DFT results

| formula | system | functional | remark | infrared band strength per cell for out-of-plane polarisation [km/mol] |
|---|---|---|---|---|
| hydroxylated α-cristobalite SiO2(101) (single silanols, 4.9 OH/nm²) | band of the O-H stretch of OH bonded to Hf and Zr (one mode per cell) at the reacting site after the step Zr-O-H* + Hf(NMe2)4 → Zr-O-Hf(NMe2)3* + HNMe2 (earlier: ZrCl4 binds at O-H and loses Cl as HCl, then H2O replaces the grafted group's Cl with OH, releasing HCl (three times)), 1.6 nm² cell | rev-vdW-DF2 | not checked against measurements; the product may have lower forms | 1.1 |
| otherwise H-covered Si(001)-2×1 | band of the antisymmetric deformation of GeH3 bonded to Ge (2 modes per cell) at the reacting site after the step GeH4(g) → GeH3* + H* (at the two atoms of one dimer (bare Ge and bare Ge)), 2.4 nm² cell | r2SCAN+rVV10 | not checked against measurements; the product may have lower forms | 2.5 |